Simulation summary

Crystal & Symmetry & System & Method & Remark & Result \\
\hline
Gd$_{2}$MnIr$_{4}$As$_{3}$ & P$\bar{4}$m2 & - & DFT-HSE06 & - & theoretical bandgap 0.00 eV \\
BaSrPbF$_{6}$ & Imm2 & uniaxial [100] strain of -1% & DFT-r2SCAN & - & energy difference ΔE with respect to the unstrained lattice 0.514 meV atom⁻¹; tension-positive uniaxial stress -0.726 GPa \\
K2PdSe2 & Cmc21 & on the lattice of K2PdS2 & DFT-PBEsol & - & reciprocal of the direction-averaged inverse hole effective mass 2.159 m_e; median of the energy distribution of optical transitions 3.939 eV \\
Ba5SrLa2In8 & I4/mmm & +2% biaxial strain in the (100) plane, other dimensions held & DFT-r2SCAN & - & theoretical bandgap 0.00 eV \\
moganite (silicon(IV) oxide) & - & uniaxial [100] strain of -3% & BKS (force field) & doubtful & energy difference ΔE with respect to the unstrained lattice 3.786 meV atom⁻¹; tension-positive uniaxial stress -3.252 GPa \\
C8H5FN4 & P-1 & at 3 GPa & r²SCAN+rVV10 & - & V/N 8.6 Å³/atom \\
GaAl$_{5}$P$_{4}$As$_{2}$ & Cm & biaxially strained by -1% in the (001) plane & DFT-r2SCAN & - & cell parameter a 14.38 angstrom; length of lattice vector b 3.869 angstrom; c 9.392 angstrom; ρ 3.159 g/cc; mean NN distance 2.372 angstrom; d$_{min}$(P–first shell) 2.350 angstrom \\
ordered Ba$_{2}$Au$_{2}$As$_{0.5}$P$_{0.5}$Bi & P$\bar{6}$m2 & - & DFT-r2SCAN & - & V/N 30.0 Å³/atom \\
Ba$_{4}$Pt$_{2}$AuZn & P$\bar{6}$m2 & - & optB88-vdW & doubtful: the average over energy may be far from the value at the Fermi level itself, and can even change the other way & density of states N(E) averaged over approximately E$_{F}$ ± 0.2 eV 0.735 states/eV per atom \\
ordered Cd$_{0.5}$Zn$_{0.5}$Se$_{0.75}$Te$_{0.25}$ & P3m1 & - & DFT-r2SCAN & - & V/N 27.2 Å³/atom \\
Zr$_{3}$NbCN$_{3}$ & Amm2 & - & DFT-PBEsol & - & E$_{f}$ -1.54 eV/atom \\
CrPdP & P$\bar{6}$2m & FM configuration & DFT (LDA) & - & density of states N(E) averaged over approximately E$_{F}$ ± 0.2 eV 0.560 states/eV per atom; DOS spin polarization near E$_{F}$ 52.29 %; largest local spin magnetic moment μ$_{spin}$ 2.751 μ_B \\
Ga4SbBi3 & R3m & - & PET-MAD-S 1.6 (machine-learned potential) & - & V/N 31.3 Å³/atom \\
ordered Ga$_{0.25}$Al$_{0.75}$P$_{0.75}$As$_{0.25}$ & Pm & - & SCAN+rVV10 & - & V/N 20.9 Å³/atom \\
CaMnRuGe$_{2}$ & I$\bar{4}$m2 & FM configuration & AM05 & - & density of states N(E) averaged over approximately E$_{F}$ ± 0.4 eV 0.517 states/eV per atom; DOS spin polarization near E$_{F}$ -10.70 %; largest local spin magnetic moment μ$_{spin}$ 2.674 μ_B \\
BaZrO3 & I4/mcm & +6.75% shear strain between [100] and [001] & DFT-PBEsol & doubtful & reciprocal of the direction-averaged inverse hole effective mass 3.190 m_e \\
Pt$_{7}$Ni$_{4}$ & P$\bar{1}$ & - & PET-OMat-S (machine-learned potential) & - & V/N 14.0 Å³/atom \\
TaS$_{2}$ (tantalum disulphide) & R$\bar{3}$m & +2.25% [11$\bar{2}$0]/[0001] shear strain & MS2 & - & density of states N(E) averaged over approximately E$_{F}$ ± 0.2 eV 0.505 states/eV per atom; Fermi velocity averaged over the Fermi surface 5.252 10⁵ m/s \\
HfSe$_{3}$ (hafnium triselenide) & P2$_{1}$/m & - & mBEEF & - & theoretical minimum direct band gap 1.051 eV \\
CrRh$_{6}$Sn & P4/mmm & - & DFT-HSE06 & doubtful: it includes the strain energy of another functional's geometry & E$_{f}$ -0.28 eV/atom \\
ordered Cd$_{0.2}$Zn$_{0.8}$Se$_{0.8}$Te$_{0.2}$ & R3m & biaxially strained by -1% in the (0001) plane & BEEF-vdW & - & V/N 26.1 Å³/atom \\
Cd$_{3}$MgO & Pm$\bar{3}$m & - & DFT-PBEsol & - & Poisson's ratio ν$_{H}$ in the Hill approximation 0.446 \\
Ti$_{3}$MoRu$_{3}$Co & P4mm & - & MACE-MPA-0 (machine-learned potential) & - & bulk elastic modulus 231 GPa \\
CaIr$_{2}$In$_{2}$ & I4/mmm & uniaxial [001] strain of +1% & DFT-r2SCAN & - & density of states N(E) averaged over approximately E$_{F}$ ± 0.2 eV 0.420 states/eV per atom; energy difference ΔE with respect to the unstrained lattice 0.648 meV atom⁻¹; tension-positive uniaxial stress 0.864 GPa \\